Computed values

tetragonal CaFeAuP (P4/nmm, #129) / r2SCAN meta-GGA / compression modulus 77 GPa